Calculated properties

MgBaF4 (Cmc2_1), (0 1 0) surface, 14.6 Å film by BEEF-vdW => E_vac − E_VBM 8.23 eV
Zr6B2CS3 (C2/m) by DFT-r2SCAN => mean atomic volume 16.2 Å^3/atom
zinc-blende InN, Nb_In center, 1 in 16 by DFT-PBEsol (remark: doubtful) => total magnetic moment per cell 0.406 Bohr magnetons, largest local magnetic moment (spin contribution) 0.029 Bohr magnetons
Al4BaO7 (C2/c), neutral V_O center (site 3 of 4), 48-atom cell, from the pure elements by MACE-MPA-0 (machine-learned potential) => formation energy 6.29 eV
Ag5Pt4 (I4/mmm) by EAM (force field) => mean atomic volume 15.6 Å^3/atom
In7Mg2 (P-31m), (0001) surface, 7.3 Å film by BEEF-vdW (remark: doubtful: it includes the strain energy of another functional's geometry) => surface energy σ 0.34 J m-2
AuBa2Sb (P4/mmm), neutral Sb_i center, 32-atom cell, from the pure elements by vdW-DF2 (remark: doubtful: it includes the strain energy of another functional's geometry) => formation energy 2.68 eV
InCd4Rh6Mn (Amm2) by PET-OMat-S (machine-learned potential) => polycrystalline shear modulus in the Voigt-Reuss-Hill approximation 50.05 GPa, VRH Young's modulus 133.8 GPa, frequency of the highest optical mode at Γ in the computed cell 216.2 cm-1, enthalpy of mixing ΔH_mix from the Cmmm end members MnRh6In5 and MnRh6Cd5 -3.127 meV/atom, isotropic Poisson ratio (VRH) 0.337, longitudinal sound velocity vl (polycrystalline) 4.409 km s⁻¹
Cu2NiMg4 (R-3m), Au_Ni center, 1 in 4 by SCAN+rVV10 => density of states within about 0.4 eV of the Fermi energy 0.349 states/eV per atom
MoW3Ta3 (Cm), Bi_W center (site 1 of 3), 1 in 12 by DFT-r2SCAN => density of states within about 0.4 eV of the Fermi energy 0.639 states/eV per atom
MnSr2O3F (P4/nmm) by optB88-vdW (remark: not the ground state) => calculated band gap Eg 0.00 eV
CdHgS2 (Pna21), Zn substituting for Hg, 1 in 8 by HISS => calculated max. energy gap near EF 1.915 eV, calculated energy of the lowest unoccupied state relative to the highest occupied state 1.915 eV